Computed values

At the r2SCAN meta-GGA level, the (0001) surface of Y3PtAl3Ge2 (P-62m) (ending in Y3Pt over Al3Ge2 and, on the other side, ending in Al3Ge2 over Y3Pt) shows a mean surface energy of 1.75 J/m² and a mean tensile surface stress averaged over directions of 2.3 N/m. According to r2SCAN meta-GGA, the (10-10) facet of hexagonal Zr9Mo4O3 (P63/mmc, hexagonal) (terminated by 2 Zr, with 4 O beneath and, on the other side, terminated by 2 Zr, with Zr4Mo beneath) has a mean surface energy of 1.75 J/m² and a mean tensile surface stress averaged over directions of 1.5 N/m. At the r2SCAN meta-GGA level, the (001) facet of orthorhombic Y4RhPt3 (Pmm2, orthorhombic) (Y-terminated, with Pt beneath and, on the other side, Y-terminated, with Rh beneath) shows a mean surface energy of 1.11 J/m² and a mean tensile surface stress averaged over directions of 1.8 N/m. According to r2SCAN meta-GGA, the (101) surface of LaCuAl3 (I4mm) (ending in half a plane of La over Al and Cu and, on the other side, ending in half a plane of La over Al and Al) has a mean surface energy of 1.49 J/m² and a mean tensile surface stress averaged over directions of 0.9 N/m. According to r2SCAN meta-GGA, the (100) facet of perovskite-type SmRh3B (SmRh-terminated, with Rh2B beneath and, on the other side, Rh2B-terminated, with SmRh beneath) has a mean surface energy of 2.13 J/m² and a mean tensile surface stress averaged over directions of 1.8 N/m. According to r2SCAN meta-GGA, the (101) surface of PdPt2 (I4/mmm) (ending in Pt over Pt and, on the other side, ending in Pd over Pt) has a mean surface energy of 1.89 J/m² and a mean tensile surface stress averaged over directions of 2.1 N/m. According to r2SCAN meta-GGA, the (101) surface of RuSi4P4 (P1) (ending in half a plane of Si over P) has a mean surface energy of 1.48 J/m² and a mean tensile surface stress averaged over directions of 1.6 N/m. At the r2SCAN meta-GGA level, the (001) facet of D022 hafnium trialuminide (HfAl-terminated, with 2 Al beneath and, on the other side, terminated by 2 Al, with HfAl beneath) shows a mean surface energy of 1.94 J/m² and a mean tensile surface stress averaged over directions of 0.7 N/m. According to r2SCAN+rVV10, the (110) facet of tetragonal AgZn2AlTe4 (I-42m, tetragonal) (AgAlTe2-terminated, with Te beneath and, on the other side, Te-terminated, with 2 Zn beneath) has a mean surface energy of 0.44 J/m² and a mean tensile surface stress averaged over directions of 0.4 N/m. At the r2SCAN meta-GGA level, the (110) facet of antiperovskite Ce3AlN (CeAlN-terminated, with 2 Ce beneath and, on the other side, terminated by 2 Ce, with CeAlN beneath) shows a mean surface energy of 1.27 J/m² and a mean tensile surface stress averaged over directions of 1.3 N/m. According to r2SCAN meta-GGA, the (111) facet of G-phase Ta6Co16Si7 (terminated by 3 Si, with Co beneath and, on the other side, Co-terminated, with 3 Co beneath) has a mean surface energy of 2.77 J/m² and a mean tensile surface stress averaged over directions of 2.3 N/m. According to r2SCAN meta-GGA, the (001) facet of monoclinic La4V5Si4O22 (C2/m, monoclinic) (terminated by half a plane of O, with 2 O and 2 La beneath and, on the other side, terminated by half a plane of O, with 2 O and 4 V beneath) has a mean surface energy of 1.45 J/m² and a mean tensile surface stress averaged over directions of 0.0 N/m.